Computed values

r²SCAN-D4/SMD//B3LYP-D4 with no outer waters run on reaction of [CrO2(OH)2] with H4SiO4 in water to give [CrO2(H3SiO4)(OH)] and H2O, ligand, in any protonation state: silicate (remark: not checked against measurements, and ωB97M-V/SMD's mean absolute error on binding constants is 8.1 log units) finished: common logarithm of the reaction equilibrium constant at 25 °C = -1.1
r²SCAN-D4/SMD//B3LYP-D4 with 12 explicit outer waters run on reaction of [Hf(HPO4)(OH)2(H2O)3] with H3PO4 in water to give [Hf(HPO4)(H2PO4)(OH)(H2O)3] and H2O, ligand, in any protonation state: phosphate (remark: not checked against measurements, and ωB97M-V/SMD's mean absolute error on binding constants is 1.8 log units) finished: common logarithm of the reaction equilibrium constant at 25 °C = 3.0